HSE06 on r2SCAN geometries predicts that a Ga atom (bonded to 4 O; 2.98 Å from the defect) at an O vacancy (charge +2; the missing O was bonded to 1 In, 1 Ga and 1 Zn; nearest metals Ga at 2.1 Å, Zn at 2.1 Å, In at 2.5 Å, Ga at 3.0 Å and Zn at 3.4 Å) in amorphous-phase InGaZnO$_{4}$ (remark: such values missed their lab check; a learned potential made the glass) has a quadrupole interaction constant C_Q of the ⁷¹Ga nucleus of -18.0 MHz.